With r2SCAN, we obtain for Al4 Ni1 Rh5 (P4/mmm) an unscreened Drude plasma energy of 3.85 eV, a minimum Drude plasma frequency over polarization directions of 3.37 eV, a lowest plasmon frequency of 19.71 eV, a localized surface plasmon resonance quality factor −ε1/ε2 at 633 nm of 0.01, an αs (opaque sample) of 44 % and a visible light transmittance of a 10 nm film of 21 %. With r2SCAN, we obtain for Na3 S6 Sc2 Y1 (C2/m) a dNN(Sc–S) of 2.61 Å, a dNN(Y–S) of 2.72 Å and a dNN(Na–S) of 2.81 Å.